DFT results

| Formula | Symmetry | Method | Real part ε1 of the complex permittivity for 633 nm light | ε″(633 nm) |
|---|---|---|---|---|
| ScCo2Al | Pmma | DFT-r2SCAN | -0.20 | 23 |